Formula, Space group, System, Functional, Poisson's ratio (Hill), Isotropic aggregate VP [km s⁻¹], Polycrystalline shear wave velocity [km s⁻¹], Elastic Debye temperature θD [K]
ScPtSb, F-43m, on the lattice of ScNiSb, PBE, 0.345, 5.288, 2.573, 322.0
Na2PtH6, "Fm-3m, cubic", -, PBEsol, 0.228, 3.299, 1.958, 294.2